Computed values

At the HISS level, the (100) surface plane of Ag2NaAsO4 (I-42m, #121) (9.9 Å film) shows a calculated smallest direct gap of 3.011 eV. According to r²SCAN, the (100) surface plane of Hg2SeTe (Pmn21, #31) (4.5 Å film) has a calculated smallest direct gap of 1.474 eV. At the HSE06 level, CsKNa2Te2 (P-3m1) shows a calculated smallest direct gap of 2.729 eV. According to HSE06, the (010) surface plane of ZnCd2Mg2S5 (Cm, #8) (8.0 Å film) has a calculated smallest direct gap of 3.477 eV. At the LDA level, HgC4N2H4Br2 (C2/m, #12) shows a calculated smallest direct gap of 2.171 eV. At the GGA-PBEsol level, the (110) surface plane of antifluorite magnesium methanide (7.7 Å film) shows a calculated smallest direct gap of 0.277 eV. According to HSE06, LiKS (P63/mmc, #194) has a calculated smallest direct gap of 3.772 eV. According to HISS, the (11-20) surface of Sr2CN2F2 (P-3m1) (4.0 Å film) has a calculated smallest direct gap of 4.567 eV.